Calculations on single Ni atom on free-standing graphene with a six-atom vacancy (one ring removed) whose 6 edge atoms are each terminated by one F with HSE06+rVV10 on r2SCAN+rVV10 geometries (remark: the same calculation in r2SCAN+rVV10 missed its lab check) yield a transition-state energy for penetration relative to the free atom of 0.11 eV and an energy at the top of the pass-through path measured from the adatom state on the pristine monolayer of 0.68 eV.
With HSE06+rVV10 on r2SCAN+rVV10 geometries, we obtain for one Zr atom on free-standing pristine monolayer 1H-MoTe2 (remark: the same calculation in r2SCAN+rVV10 missed its lab check; the top is a crossing of two electronic states) a transition-state energy for penetration relative to the free atom of -2.20 eV.
With RPBE on r2SCAN+rVV10 geometries, we obtain for a lone ruthenium (Ru) atom on free-standing pristine monolayer 1H-MoS2, lattice stretched 6% in both in-plane directions (remark: the same calculation in r2SCAN+rVV10 missed its lab check; may not be converged) a transition-state energy for penetration relative to the free atom of -1.92 eV.
Calculations on one Nb atom on a free-standing 1H-NbS2 monolayer with a top-bottom S vacancy pair at the closest possible separation with r2SCAN+rVV10 on rev-vdW-DF2 geometries (remark: this method missed its lab check; noisy, as this method makes the sheet falsely magnetic) yield a transition-state energy for penetration relative to the free atom of -4.79 eV and an energy at the top of the pass-through path measured from the adatom state on the pristine monolayer of 1.57 eV.
Calculations on 1T-HfSe2 monolayer, free-standing, with one top-side Se point vacancy and one Li atom with HSE06+rVV10 on r2SCAN+rVV10 geometries (remark: the same calculation in r2SCAN+rVV10 missed its lab check; may not be converged) yield a transition-state energy for penetration relative to the free atom of -0.70 eV and an energy at the top of the pass-through path measured from the adatom state on the pristine monolayer of 1.93 eV.